Computed values

With r²SCAN+rVV10, we obtain for the reaction MoCl5 → MoCl4* + Cl* at a full inhibitor layer of acetylacetone (enol) (bound by Hacac + OH* → C5H7O2* + H2O; 2.8 per nm²) on wurtzite CoO(0001) with 5.7 bridging OH per nm² (a model of cobalt's native oxide) (1.40 nm² cell) (remark: not checked against measurements; its electronic state is in doubt; other bonds change too) a reaction energy to the adsorbed products, relative to the separated reactants of -3.17 eV.

Calculations on the reaction BH2OC(CH3)(CHC(CH3)(O))* → acac* + BH2* on Mo(111) (acac: acetylacetonate) with rev-vdW-DF2 (remark: not checked against measurements) yield an energy change of the surface reaction, each species adsorbed on its own of -0.80 eV.

With rev-vdW-DF2//r²SCAN+rVV10, we obtain for the reaction Ge2H5* → GeH2* + GeH3* (decomposition of an adsorbed fragment; the group's GeH3 moves to a surface Si atom that is two bonds from its site, and its Ge atom bonds to a surface Si atom that is bonded to its site) at the two atoms of one dimer (Si-Ge2H5 and Si-H) on otherwise clean Si0.5Ge0.5(001)-2×1, strained to the lattice of Si (−2.0%) (2.36 nm² cell) (remark: not checked against measurements; one random arrangement of the alloy) a reaction energy into the product at the optimal site identified of -0.44 eV.

With HSE06-D3(BJ)//r²SCAN+rVV10 with a ωB97M-V cluster correction, we obtain for the etch step (*Si)2SiF2 + F(g) → (*Si)SiF3 + *Si• (F• breaking the Si-Si back bond; once the site has reacted with 1 HF) on Si(100)-(2×1), with one H on each dimer atom (1.18 nm² cell) (remark: not checked against measurements; the path was followed in a higher electronic state) a reaction energy with the separated reactants as the zero of energy of -3.93 eV.